{"formula": "La3 Te8 Y4", "sg": "C2/m, No. 12", "xc": "r²SCAN+rVV10", "atomic volume [Å^3/atom]": 33.0}
{"formula": "Ba1 In5 Ni2", "sg": "Immm, No. 71", "xc": "DFT-r2SCAN", "interband imaginary permittivity ε″ at 0.5 eV": 45, "interband imaginary permittivity ε″ at 0.75 eV": 51, "interband imaginary permittivity ε″ at 1 eV": 47, "interband imaginary permittivity ε″ at 1.25 eV": 32, "interband imaginary permittivity ε″ at 1.5 eV": 26, "interband imaginary permittivity ε″ at 2 eV": 15}
{"formula": "Cu4 Pd5 Pt2", "sg": "C2/m, No. 12", "xc": "DFT-r2SCAN", "real part ε_1 of the complex permittivity for 633 nm light": -13, "ε_2 at 633 nm": 20}
{"formula": "Cu2 La1 Si2", "sg": "I4/mmm, No. 139", "xc": "DFT-r2SCAN", "shortest Cu–Si distance [Å]": 2.42, "shortest La–Si distance [Å]": 3.18}